Simulation summary

When monoclinic BaBiO$_3$ [C2/m, monoclinic] is calculated with DFT-r2SCAN, the shortest Ba–neighbor distance in the first coordination shell is 2.694 angstrom and the longest Ba bond length in the first coordination shell is 2.835 angstrom.